Ga6Zn2Mg (C2/c, No. 15); r2SCAN; average Bader charge of Mg 1.55 e; average Bader charge of Zn -0.02 e; average Bader charge of Ga -0.25 e
bismuth orthoborate (P2/c, No. 13); r2SCAN; electron effective mass 1.10 m_0